DFT results

[r²SCAN] NbBaF6 (space group C2/m): energy above the convex hull = 39 meV/atom, atomisation energy per atom = 5.38 eV per atom, volumetric mass density = 4.70 g cm⁻³
[r²SCAN] NiCoHfMg (space group F-43m): ε_2^inter(3 eV) = 12, ε_2^inter(5 eV) = 9.2
[r2SCAN+rVV10 shifted to the HSE06 gap] HfSiTe4 (space group Cmc21): index of refraction for a-polarized light (589 nm) = 4.21, index of refraction for b-polarized light (589 nm) = 3.83, RI at 589 nm (along c) = 4.37
[r2SCAN+rVV10] SnZnCuAgSe4 (space group I-4): E_f = -0.43 eV per atom
[r²SCAN] GaRhCa (space group Pnma): real part of the dielectric function at 633 nm = -4.9, ε_2 at 633 nm = 19
[r²SCAN] Mg2BiLiNa2O6 (space group C2/m): energy above the convex hull = 13 meV/atom, atomisation energy per atom = 4.25 eV per atom, volumetric mass density = 5.09 g cm⁻³, formation enthalpy with spin-orbit coupling = -2.002 eV per atom
[r²SCAN] Pt8Pd2Ge (space group C2/m): avg. Im ε_inter for λ from 800 to 2500 nm = 81
[r²SCAN] CoSmSi2 (space group Cmcm): shear elastic modulus = 67.6 GPa, Young's modulus (Y) = 173 GPa, transverse contraction ratio = 0.28, volumetric mass density = 6.62 g cm⁻³, incompressibility K = 129 GPa, universal elastic anisotropy index = 0.18
[r2SCAN+rVV10] C11H15N3O6S (space group P21): electron occupation of the 2p subshell per carbon atom = 2.6, occupied C 2p band center relative to the valence band maximum = -5.69 eV, electron occupation of the 1s subshell per hydrogen atom = 0.6, occupied H 1s band center relative to the valence band maximum = -5.91 eV, electron occupation of the 2p subshell per oxygen atom = 4.7, occupied O 2p band center relative to the valence band maximum = -3.51 eV
[r2SCAN shifted to the HSE06 gap] Dy4Zr3O12 (space group P-1): n (λ = 589 nm, E at 42° to c) = 2.00, real part of the refractive index at 589 nm with the electric field 44° off the b axis = 2.03, real part of the refractive index at 589 nm with the electric field 46° off the b axis = 2.04
[r2SCAN+rVV10 shifted to the HSE06 gap] CsKIBr (space group R3m): ordinary index n_o at 589 nm (E ⊥ c) = 1.71, RI at 589 nm (along c) = 1.72
[r2SCAN+rVV10] SrLaCuTe2S (space group Cmcm): energy above the convex hull = 84 meV/atom, atomisation energy per atom = 4.67 eV per atom, volumetric mass density = 5.72 g cm⁻³, formation enthalpy with spin-orbit coupling = -1.603 eV per atom